Calculated properties

compound & symmetry & method & result \\
\hline
LiTi2N3 & Cmcm & r2SCAN & ratio of the best direction's lattice thermal conductivity to the worst's at 300 K by the Boltzmann equation in r2SCAN 2.12; lattice thermal conductivity in its worst direction at 300 K by the Boltzmann equation in r2SCAN 15.37 W/(m K); mean width of the phonons, as a share of their frequency, at 300 K by the Boltzmann equation in r2SCAN 1.4 %; lattice thermal conductivity in its best direction at 300 K by the Boltzmann equation in r2SCAN 32.62 W/(m K); free path beyond which half of the heat is carried at 300 K by the Boltzmann equation in r2SCAN 76.7 nm; mean lattice thermal conductivity with one isotope of each element at 300 K by the Boltzmann equation in r2SCAN 21.55 W/(m K) \\
alpha-gallium fluoride & - & r2SCAN & ratio of the best direction's lattice thermal conductivity to the worst's at 300 K by the Boltzmann equation in r2SCAN 1.53; lattice thermal conductivity in its worst direction at 300 K by the Boltzmann equation in r2SCAN 9.95 W/(m K); mean width of the phonons, as a share of their frequency, in r2SCAN at 300 K 1.9 %; lattice thermal conductivity in its best direction at 300 K by the Boltzmann equation in r2SCAN 15.22 W/(m K); free path beyond which half of the heat is carried at 300 K by the Boltzmann equation in r2SCAN 25.1 nm; mean lattice thermal conductivity with one isotope of each element at 300 K by the Boltzmann equation in r2SCAN 11.74 W/(m K) \\
antifluorite sodium oxide & - & r2SCAN & ratio of the best direction's lattice thermal conductivity to the worst's at 300 K by the Boltzmann equation in r2SCAN 1.00; lattice thermal conductivity in its worst direction at 300 K by the Boltzmann equation in r2SCAN 9.98 W/(m K); mean width of the phonons, as a share of their frequency, at 300 K by the Boltzmann equation in r2SCAN 4.6 %; lattice thermal conductivity in its best direction at 300 K by the Boltzmann equation in r2SCAN 9.98 W/(m K); free path beyond which half of the heat is carried at 300 K by the Boltzmann equation in r2SCAN 18.6 nm; mean lattice thermal conductivity with one isotope of each element at 300 K by the Boltzmann equation in r2SCAN 9.99 W/(m K) \\
lead metagermanate & Pm$\bar{3}$m & r2SCAN & ratio of the best direction's lattice thermal conductivity to the worst's at 300 K by the Boltzmann equation in r2SCAN 1.00; lattice thermal conductivity in its worst direction at 300 K by the Boltzmann equation in r2SCAN 3.97 W/(m K); mean width of the phonons, as a share of their frequency, in r2SCAN at 300 K 5.7 %; lattice thermal conductivity in its best direction at 300 K by the Boltzmann equation in r2SCAN 3.97 W/(m K); free path beyond which half of the heat is carried at 300 K by the Boltzmann equation in r2SCAN 2.0 nm; mean lattice thermal conductivity with one isotope of each element at 300 K by the Boltzmann equation in r2SCAN 3.99 W/(m K) \\